[r²SCAN+rVV10] CaTaO2N (space group Pmc21): formation energy from the elements = -2.73 eV atom⁻¹